First-principles data

| Crystal | Space group | Functional | Result |
|---|---|---|---|
| Mg11Ni4Cd9 | Cmmm | HSE06 | calculated E_gap 0.00 eV |
| Sc4HfN4 (10-17) | R-3m | r2SCAN | vacuum work function 2.63 eV |
| CaSc2O4 | Pnma | an optimally tuned hybrid | calculated E_gap 6.04 eV |
| Mn2FeB2 | P4/mbm | r2SCAN | largest atomic magnetic moment 2.38 Bohr magnetons; magnetic polarization J 1.71 T; absolute spin polarisation at the Fermi level 43 %; energy by which FM order is favored over the best competing order 47 meV per magnetic atom |